Computed values

| Compound | Symmetry | Case | Method | Remark | Average DOS within approximately ±0.2 eV of the Fermi level [states/eV per atom] |
|---|---|---|---|---|---|
| Hf4SiP | P4/mcc | (101) surface, 8.1 Å film | MVS | - | 0.540 |
| (110) Ba3Ca2Sr surface | P4/mmm, tetragonal | slab thickness = 13.2 Å | vdW-DF3-opt2 | - | 1.650 |
| (101) MoW6 surface | I4/mmm, tetragonal | slab thickness = 9.4 Å | hybrid DFT (HSE06) | - | 0.577 |
| As2IrLa | R-3m, rhombohedral | - | hybrid DFT (HSE06) | doubtful | 0.034 |
| AlPtTh | P-62m, hexagonal | - | hybrid DFT (HSE06) | - | 0.342 |
| (110) RuTi3Zn2 surface | P4/mmm, tetragonal | slab thickness = 10.9 Å | HISS | - | 0.506 |
| (100) Au4Pd3Y surface | Immm, orthorhombic | slab thickness = 9.9 Å | r2SCAN+SOC | - | 0.357 |
| (110) AuMgPdZn surface | F-43m, cubic | slab thickness = 8.8 Å | DFT (PBEsol) | - | 0.353 |
| Ba3Pd2Cu2 | C2/m | (010) surface, 6.6 Å film | hybrid DFT (HSE06) | - | 0.545 |
| Sc4HfPd5 | P4/mmm | (101) surface, 12.8 Å film | HSEsol | - | 0.501 |
| (100) AgBaSn surface | P4/nmm, tetragonal | slab thickness = 7.3 Å | DFT (r2SCAN) | doubtful | 0.839 |
| Ti3Co2Cu | - | (110) film, about 8 Å thick, with Ru for the outermost Co | DFT (PBEsol) | - | 0.925 |